Crystal, Space group, Theory, Volume [Å³ per atom]
FeCoSb₄, P2/m, DFT-PBEsol, 19.5